Calculated properties

La$_2$MoN$_4$ (P2$_1$/c) was studied in r2SCAN shifted to the HSE06 gap, where its refractive index at 589 nm (at 6° from c) equals 2.82, its refractive index at 589 nm (nearly perpendicular to the bc plane) equals 2.94 and its refractive index at 589 nm (along b) equals 2.99.
Within r2SCAN shifted to the HSE06 gap, SrYSe2F (P4/nmm) is found to have a refractive index at 589 nm (across c) of 2.38 and a refractive index at 589 nm (along c) of 2.54.
Cs$_2$RbAs$_2$Cl$_9$ (P$\bar{3}$m1) was studied in r2SCAN+rVV10 shifted to the HSE06 gap, where its refractive index at 589 nm (across c) equals 2.16 and its refractive index at 589 nm (along c) equals 2.15.
Within r2SCAN+rVV10 shifted to the HSE06 gap, RbSc$_2$Br$_6$ (C2/m) is found to have a refractive index at 589 nm (along b) of 0.94, a refractive index at 589 nm (at 8° from a) of 1.70 and a refractive index at 589 nm (nearly perpendicular to the ab plane) of 1.83.